Calculated properties

## monoclinic Cu2ZnSnO4 in No. 15
r2SCAN+rVV10 results
magnetic moment per atom: 0.00 Bohr magnetons per atom

## SrIn2Ge2As2 in R-3m
r2SCAN+rVV10 results
magnetic moment per atom: 0.00 Bohr magnetons per atom